Computed values

We ran ωB97M-V/SMD//B3LYP-D4 on the aqueous cleavage of the Si-O bond of Si(OSiH3)2(NH2)-OSiH3 (a cluster model of silicon oxynitride) by HF with H3O⁺ (3 further explicit waters, etchant at 1 mol/L, its parts already together, associative path) (remark: this method missed its lab check; in ωB97M-V/SMD it lies below a neighboring minimum, so is no barrier from that side) and found that its Gibbs free energy of TS3 (H transfer) relative to the separated reactants at 25 °C is -23.3 kJ mol⁻¹.